DFT results

At the r²SCAN level, a substitutional Co impurity at the Ru site (Co<sub>Ru</sub>) in tetragonal Ru<sub>2</sub>Al<sub>3</sub> (space group I4/mmm, tetragonal) (1 in every 10 substituted) shows an a of 3.059 Å, a cell length c of 14.31 Å, an average bond length at the dopant site (14 nearest neighbors) of 2.748 Å and an atomic volume change ΔΩ/Ω<sub>0</sub> of -0.964 %.
At the r²SCAN level, tetragonal Sr<sub>3</sub>Ni<sub>4</sub>Cu<sub>4</sub> (space group I-42m, tetragonal) shows an a of 7.387 Å and a cell length c of 7.387 Å.